- RbBr2Cl in Pmc21: HSE computed least direct gap 3.24 eV
- I6 Na1 Sc1 Tl2 in Fm-3m: HSE computed least direct gap 3.23 eV